DFT results

When bulk HgS (red HgS, P3121) is measured, the band gap is 2.1 eV. We ran HSEsol+SOC on the (001) surface of mercury sulfide [P4₂/mnm, tetragonal] (12.5 Å thick layer) and found that its calculated bandgap energy is 1.2 eV.

When the (100) surface of GdScSi (gadolinium scandium silicide) [I4/mmm, tetragonal] (4.2 Å thick layer) is calculated with PBEsol+SOC, the surface energy is 1.3 J m-2.

We ran SevenNet-0+D3(BJ) (machine-learned potential) on a sheet of C₂N₂H₅Cl [Cmc2₁, orthorhombic] (2-layer slab) and found that its energy of cleavage is 0.2 J m-2.

When the (010) surface of AuAsTe [Cm, monoclinic] (8.0 Å thick layer) is calculated with DFT-LDA, the DOS within ~0.2 eV of E_F is 0.359 states/eV per atom.

When the neutral lithium interstitial (Liᵢ) in half-Heusler NbIrGe [F4̄3m, cubic] (supercell size: 24 atoms) is calculated with mBJ (remark: doubtful: the moment doesn't fit the electron count, so bands are partly filled on this k-mesh), the net μ_spin per cell is 0.519 Bohr magnetons and the largest on-site spin moment is 0.066 Bohr magnetons.

We ran r2SCAN meta-GGA on Sn₄SeS₄ [I4/m, tetragonal] and found that its average volume per atom is 25 Å³ per atom.

We ran GGA-PBEsol on neutral antisite titanium on the manganese sublattice (Ti_Mn) in Ti-Mn-Co compound TiMnCo₄ [F4̄3m, cubic] (supercell size: 24 atoms) (remark: doubtful) and found that its mean outward relaxation of the nearest neighbours around the defect is 0.012 angstrom and its max. displacement of host atoms is 0.067 angstrom.

When an antimony-for-germanium substitution (Sb_Ge) in GeAs₂Te₄ [R3̄m, rhombohedral] (substituted fraction x = 1/4) is calculated with HSE06 hybrid DFT, the calculated max. energy gap near E_F is 0.391 eV and the calculated electronic gap between occupied and empty levels is 0.000 eV.

Measurements on Cr (bcc, Im-3m) find a mean surface energy of 2.2 J/m². When the (311) surface of Cr [Im-3m] (11.5 Å film) is calculated with r2SCAN meta-GGA, the surface energy is 3.9 J m-2.

When a silicon-for-germanium substitution (Si_Ge) in BaGaGe (barium gallium germanide) [P6₃/mmc, hexagonal] (dopant: Si, 25%) is calculated with WC, the DOS within ~0.4 eV of E_F is 0.475 states/eV per atom.

When RbHgBiBr₆ (rubidium mercury bismuth bromide) [P312, trigonal] is calculated with r2SCAN+SOC (remark: doubtful: it includes the strain energy of another functional's geometry), the ΔH_f is -1.1 eV per atom.

We ran HSE03 on In₃GaS₆ (indium gallium sulfide) [P1, triclinic] (remark: doubtful: it includes the strain energy of another functional's geometry) and found that its enthalpy of mixing ΔH_mix from the Cc end members Ga₂S₃ and In₂S₃ is 10.8 meV per atom.

We ran GGA-PBEsol on YAuSi (yttrium gold silicide) [Cmc2₁, orthorhombic] and found that its calculated bandgap energy is 0.0 eV.

We ran HSE06 hybrid DFT on Fe substituting for Bi (site 1 of 2) in La4Bi3Te [I4/mmm] (1 in 12) (remark: doubtful: a missing or small moment may come from starting with too little spin, or none) and found that its substitution energy is 5.9 eV.

We ran HSE06 hybrid DFT on Sr2PtI [P21/m] (remark: doubtful: it includes the strain energy of another functional's geometry) and found that its ΔH_f is -1.2 eV per atom.

When a chlorine-for-fluorine substitution (Cl_F) in SrY₂F₈ (strontium yttrium fluoride) [P4/mmm, tetragonal] (substituted fraction x = 1/24) is calculated with SevenNet-l3i5+D3(BJ) (machine-learned potential), the substitution energy is 2.5 eV.